Calculated properties

Crystal & Symmetry & System & Method & Result \\
\hline
La3Ge5 & Cmcm & - & r2SCAN & volume per atom 23.9 Å³/atom \\
SrSc4Ru2Sn & Cmcm & - & r2SCAN+rVV10 & calculated density 5.38 g/cc; E_hull (compound itself excluded from the hull) -7 meV atom⁻¹; cohesive energy of the solid 5.07 eV per atom; total DOS at the Fermi energy 0.29 per eV per atom \\
YZrOs4(21-30) surface & P63mc & - & r2SCAN & surface energy γ 2.57 J m-2 \\
LaHfTaW2MoS10 & P21/m & - & r2SCAN+rVV10 & calculated density 6.32 g/cc; E_hull (compound itself excluded from the hull) 71 meV atom⁻¹; cohesive energy of the solid 5.86 eV per atom \\
Rh5Cd2SiB2 & Pmm2 & spin-restricted & r2SCAN & calculated density 9.96 g/cc; cohesive energy of the solid 5.08 eV per atom; total DOS at the Fermi energy 0.364 per eV per atom \\
IrOsSbTeSeS(010) surface & Pc & - & r2SCAN & surface energy γ 0.86 J m-2 \\
Na3LuY2(P2S6)3 & P1 & - & r2SCAN+rVV10 & calculated density 2.84 g/cc; E_hull (compound itself excluded from the hull) 38 meV atom⁻¹; cohesive energy of the solid 4.15 eV per atom \\
YZn & Cmcm & - & r2SCAN & average energy of a set of vacancies 1.48 eV \\